Simulation summary

* In3Ga4SbAs6 (Cm), -1% biaxial strain in the (001) plane: DFT-PBEsol computed band gap 0.00 eV
* C20H16Br4FeS8Se8 (#2), +1% axial strain along [010] at fixed cross-section: HSE06+D3(BJ) computed band gap 0.00 eV
* Mo2SSe3 (Pm): DFT (LDA) computed band gap 0.00 eV
* HfAc2N2S2 (#139), +3% axial strain along [001] at fixed cross-section: DD-r²SCANH computed band gap 2.15 eV
* Cu4ZnHgSn2Se6Te2 (Cm), -1.5% uniaxial strain along [010]: optPBE-vdW computed band gap 0.00 eV
* CdO (Fm-3m), +0.8% biaxial strain in the (001) plane: optB86b-vdW computed band gap 0.00 eV [lab value: unstrained CdO (Fm-3m): optical gap 2.5 eV (direct)]
* Ce2HfO6 (cerium hafnium oxide) (#164), uniaxially strained by -3% along [0001]: DFT-PBEsol computed band gap 1.77 eV
* Na2BrI (#166): HSEsol computed band gap 4.28 eV
* chalcopyrite GaAgSe2 (#122): revPBE0 computed band gap 2.12 eV [lab value: band gap 1.83 eV]
* W2CrTe4Se2 (P3m1), spins alternating (10-10) planes: BEEF-vdW computed band gap 0.00 eV
* TaNbWMo (P-43m): HSE12s computed band gap 0.00 eV
* Y4SiPTeSe (#74), C2/m ordering, 100% unlike pairs: DFT-HSE06 computed band gap 0.00 eV
* intermetallic La3Au2 (#127): HISS computed band gap 0.00 eV
* In4Ga2AsSb5 (#25): B3PW91 (remark: doubtful) computed band gap 0.37 eV
* MgCdZn2Te4 (magnesium cadmium zinc telluride) (#119): DFT-HSE06 computed band gap 0.00 eV
* Mg6Te5Se (#12), uniaxially strained by -2.4% along [010]: WC computed band gap 0.38 eV
* Ti3Se (titanium selenide) (#63): HISS computed band gap 0.00 eV
* SnZr2S2Se4 (#156): rev-vdW-DF2 computed band gap 0.25 eV
* arsenopyrite-type IrN2, under biaxial strain of -2.25% in the (100) plane: DFT-HSE06 computed band gap 1.10 eV
* Au2CuAs (gold copper arsenide) (#123): MS0 computed band gap 0.00 eV
* cyclododecasulfur (S), under biaxial strain of +1.5% in the (001) plane: r²SCANh computed band gap 3.08 eV [lab value: unstrained S (native sulfur, Fddd): band gap 2.6 eV (approximate)]
* Ga2Ge2Te7 (#12): vdW-DF-cx computed band gap 0.00 eV
* AsS (#15): HSE06+D3(BJ) computed band gap 2.11 eV [lab value: AsS (α-realgar, P21/c): band gap 2.4 eV]
* Hg4SSe2Te (#160): DFT-HSE06 computed band gap 0.00 eV